First-principles data

compound, space group, system, functional, remark, DOS near E_F (about ±0.4 eV) [states/eV per atom]
Co3 Nb1 Ru3 Ta1, "P4mm, no. 99", -, PBEsol, -, 1.103
Ge2 Pt3 Zn3, "Pm, no. 6", "Al-for-Zn substitution (AlZn) (next to 5 Pt and 1 Zn), 1 in 12", PBEsol, -, 0.326
Mo1 S8 Ta2 W1, "Pmm2, no. 25", "neutral S-site vacancy (VS) (next to 1 Mo and 2 Ta), 24-atom cell", optB88-vdW, -, 0.409
Hf1 Se2 Te2 Zr1, "P-3m1, no. 164", -, rev-vdW-DF2, doubtful, 0.265
NbWSe4, P-6m2, "Mo substituting for W, 1 in 4", GFN1-xTB (tight binding), -, 0.548
N4 Nb3 Ta1, "P-6m2, no. 187", "B-for-N substitution (BN) (next to 6 Nb), 1 in 16", PBEsol, doubtful, 0.235
Hg1 K1 Sb1, "P-6m2, no. 187", "In-for-Hg substitution (InHg), 1 in 8", PBE, doubtful, 0.164
Ge5 Si1 Sn2, "R3m, no. 160", -, LDA, -, 0.065